When the V-Ni-Pt compound VNi2Pt (I4/mmm) is calculated with r²SCAN, the resistivity times mean free path along worst axis is 15.1 ×10⁻¹⁶ Ω m².